{"compound": "epsilon-Ti2N", "space_group": "P42/mnm", "method": "r2SCAN+rVV10", "DFT (r2SCAN+rVV10) work of adhesion to the zinc (0001) surface [J/m2]": 2.60, "wetting ratio Wad/2γ with Zn(0001) (r²SCAN+rVV10)": 2.187}